Calculated properties

We ran r²SCAN on tetragonal LaOs2Ge2 (I4/mmm, tetragonal) and found that its r2SCAN resistivity of a square wire of width 8 nm at 300 K is 24.0 uOhm cm.